Calculated properties

Ge1 Mg1 Pt1 (space group Pnma); r²SCAN; imaginary part of the dielectric constant due to interband transitions at 3 eV: 11; imaginary part of the dielectric constant due to interband transitions at 5 eV: 6.4
Ca2 In1 Si1 (space group P21/m); r²SCAN; imaginary part of the dielectric constant due to interband transitions at 0.5 eV: 4.5; imaginary part of the dielectric constant due to interband transitions at 0.75 eV: 3.9; imaginary part of the dielectric constant due to interband transitions at 1 eV: 7.7; imaginary part of the dielectric constant due to interband transitions at 1.25 eV: 11; imaginary part of the dielectric constant due to interband transitions at 1.5 eV: 13; imaginary part of the dielectric constant due to interband transitions at 2 eV: 18
La3 Sn4 (space group Cmcm); r²SCAN; imaginary part of the dielectric constant due to interband transitions at 0.5 eV: 26; imaginary part of the dielectric constant due to interband transitions at 0.75 eV: 28; imaginary part of the dielectric constant due to interband transitions at 1 eV: 30; imaginary part of the dielectric constant due to interband transitions at 1.25 eV: 30; imaginary part of the dielectric constant due to interband transitions at 1.5 eV: 27; imaginary part of the dielectric constant due to interband transitions at 2 eV: 21
Ga1 Zn5 Zr6 (space group Immm); r²SCAN; imaginary part of the dielectric constant due to interband transitions at 3 eV: 16; imaginary part of the dielectric constant due to interband transitions at 5 eV: 7.1
Ca1 La1 N2 Rh2 (space group P-4m2); r²SCAN; imaginary part of the dielectric constant due to interband transitions at 3 eV: 5.7; imaginary part of the dielectric constant due to interband transitions at 5 eV: 5.2
BaPt2Al3 (space group Cmcm); r²SCAN; imaginary part of the dielectric constant due to interband transitions at 3 eV: 11; imaginary part of the dielectric constant due to interband transitions at 5 eV: 6.9
Bi2 Sr2 Zn1 (space group Ibam); r2SCAN+rVV10; imaginary part of the dielectric constant due to interband transitions at 0.5 eV: 0.28; imaginary part of the dielectric constant due to interband transitions at 0.75 eV: 0.78; imaginary part of the dielectric constant due to interband transitions at 1 eV: 1.4; imaginary part of the dielectric constant due to interband transitions at 1.25 eV: 2.5; imaginary part of the dielectric constant due to interband transitions at 1.5 eV: 5.2; imaginary part of the dielectric constant due to interband transitions at 2 eV: 13
TiNb2Rh3 (space group Cmmm); r²SCAN; imaginary part of the dielectric constant due to interband transitions at 3 eV: 23; imaginary part of the dielectric constant due to interband transitions at 5 eV: 15
Au2 Zn9 Zr3 (space group Immm); r²SCAN; imaginary part of the dielectric constant due to interband transitions at 3 eV: 11; imaginary part of the dielectric constant due to interband transitions at 5 eV: 12
Ag1 Au4 Zn1 (space group C2/m); r²SCAN; imaginary part of the dielectric constant due to interband transitions at 3 eV: 7.2; imaginary part of the dielectric constant due to interband transitions at 5 eV: 4.3
Al4 Ba2 Ga3 Si1 (space group P-4m2); r²SCAN; imaginary part of the dielectric constant due to interband transitions at 0.5 eV: 34; imaginary part of the dielectric constant due to interband transitions at 0.75 eV: 22; imaginary part of the dielectric constant due to interband transitions at 1 eV: 21; imaginary part of the dielectric constant due to interband transitions at 1.25 eV: 19; imaginary part of the dielectric constant due to interband transitions at 1.5 eV: 22; imaginary part of the dielectric constant due to interband transitions at 2 eV: 29
Ag2 Al1 Mg2 Zn5 (space group P4/mbm); r²SCAN; imaginary part of the dielectric constant due to interband transitions at 3 eV: 8.0; imaginary part of the dielectric constant due to interband transitions at 5 eV: 1.9
Sc2Pt2Zn15 (space group R-3m); r²SCAN; imaginary part of the dielectric constant due to interband transitions at 3 eV: 17; imaginary part of the dielectric constant due to interband transitions at 5 eV: 6.2
Zr9In2Sn (space group P4/mmm); r²SCAN; imaginary part of the dielectric constant due to interband transitions at 3 eV: 14; imaginary part of the dielectric constant due to interband transitions at 5 eV: 6.0
Ac1 Ga2 Pd1 Pt2 (space group P-3m1); r²SCAN; imaginary part of the dielectric constant due to interband transitions at 3 eV: 7.9; imaginary part of the dielectric constant due to interband transitions at 5 eV: 6.5
Bi1 Pb2 Se6 Tl3 (space group C2/m); r2SCAN+rVV10; imaginary part of the dielectric constant due to interband transitions at 0.5 eV: 16; imaginary part of the dielectric constant due to interband transitions at 0.75 eV: 7.7; imaginary part of the dielectric constant due to interband transitions at 1 eV: 2.9; imaginary part of the dielectric constant due to interband transitions at 1.25 eV: 3.9; imaginary part of the dielectric constant due to interband transitions at 1.5 eV: 18; imaginary part of the dielectric constant due to interband transitions at 2 eV: 8.4
Ir6 Pt1 W5 (space group Immm); r²SCAN; imaginary part of the dielectric constant due to interband transitions at 0.5 eV: 118; imaginary part of the dielectric constant due to interband transitions at 0.75 eV: 81; imaginary part of the dielectric constant due to interband transitions at 1 eV: 68; imaginary part of the dielectric constant due to interband transitions at 1.25 eV: 53; imaginary part of the dielectric constant due to interband transitions at 1.5 eV: 44; imaginary part of the dielectric constant due to interband transitions at 2 eV: 37
Y6P5 (space group C2/m); r²SCAN; imaginary part of the dielectric constant due to interband transitions at 0.5 eV: 18; imaginary part of the dielectric constant due to interband transitions at 0.75 eV: 13; imaginary part of the dielectric constant due to interband transitions at 1 eV: 10; imaginary part of the dielectric constant due to interband transitions at 1.25 eV: 6.0; imaginary part of the dielectric constant due to interband transitions at 1.5 eV: 4.1; imaginary part of the dielectric constant due to interband transitions at 2 eV: 8.0
Sr2Ir2Ge2B (space group C2/m); r²SCAN; imaginary part of the dielectric constant due to interband transitions at 3 eV: 10; imaginary part of the dielectric constant due to interband transitions at 5 eV: 7.2
Mg1 Mo1 Sn4 (space group I4/mcm); r²SCAN; imaginary part of the dielectric constant due to interband transitions at 3 eV: 22; imaginary part of the dielectric constant due to interband transitions at 5 eV: 11
ScRu5Al4 (space group P4/mmm); r²SCAN; imaginary part of the dielectric constant due to interband transitions at 3 eV: 12; imaginary part of the dielectric constant due to interband transitions at 5 eV: 8.4
Au4InP10 (space group R3m); r²SCAN; imaginary part of the dielectric constant due to interband transitions at 0.5 eV: 13; imaginary part of the dielectric constant due to interband transitions at 0.75 eV: 8.1; imaginary part of the dielectric constant due to interband transitions at 1 eV: 3.4; imaginary part of the dielectric constant due to interband transitions at 1.25 eV: 2.5; imaginary part of the dielectric constant due to interband transitions at 1.5 eV: 4.3; imaginary part of the dielectric constant due to interband transitions at 2 eV: 6.6
Ni1 Pt2 V1 (space group I4/mmm); r²SCAN; imaginary part of the dielectric constant due to interband transitions at 0.5 eV: 69; imaginary part of the dielectric constant due to interband transitions at 0.75 eV: 63; imaginary part of the dielectric constant due to interband transitions at 1 eV: 57; imaginary part of the dielectric constant due to interband transitions at 1.25 eV: 51; imaginary part of the dielectric constant due to interband transitions at 1.5 eV: 40; imaginary part of the dielectric constant due to interband transitions at 2 eV: 41
Ge1 Ni5 Sc6 (space group Cmmm); r²SCAN; imaginary part of the dielectric constant due to interband transitions at 0.5 eV: 72; imaginary part of the dielectric constant due to interband transitions at 0.75 eV: 32; imaginary part of the dielectric constant due to interband transitions at 1 eV: 15; imaginary part of the dielectric constant due to interband transitions at 1.25 eV: 8.3; imaginary part of the dielectric constant due to interband transitions at 1.5 eV: 5.8; imaginary part of the dielectric constant due to interband transitions at 2 eV: 8.4